First-principles data

We ran MS-B86bl on TaAs2 (space group C2/m) (+2% biaxial strain in the (001) plane) and found that its energy relative to the unstrained cell is 12.98 meV/atom and its mean in-plane stress, positive in tension is 5.653 GPa.

We ran PBEsol on WCo4Au4 (space group Cm) (on the lattice of WCo4Rh4) and found that its density of states within about 0.2 eV of the Fermi level is 0.852 states/eV per atom, its spin polarisation near the Fermi level is -56.57 % and its largest spin moment on one atom is 1.039 μB.

When LiZn2ScO4 (space group I-42m) (on the lattice of LiZn2GaO4) is calculated with PBEsol, the shear modulus (Hill average) is 28.20 GPa, the Young's modulus (Hill average) is 79.04 GPa, the elastic constant C11 is 150.6 GPa, the elastic constant C12 is 126.4 GPa and the elastic constant C13 is 125.9 GPa.

When CuSbAs2 (space group I-42d) (-3% biaxial strain in the (001) plane) is calculated with HSE06, the density of states within about 0.2 eV of the Fermi level is 0.033 states/eV per atom.